First-principles data

r2SCAN run on amorphous InGaZnO4 (cooled at 270 K/ps), Ga atom (bonded to 5 O; 3.94 Å from the defect) at an O vacancy (charge +2; the missing O was bonded to 1 Ga and 2 Zn; nearest metals Ga at 2.0 Å, Ga at 3.0 Å, Zn at 3.0 Å, Zn at 3.0 Å and Ga at 3.1 Å) (remark: such values missed their lab check; a learned potential made the glass; includes a lasting rearrangement of the glass) finished: quadrupole coupling C_Q of ⁷¹Ga = -18.7 MHz, field-gradient asymmetry η = 0.68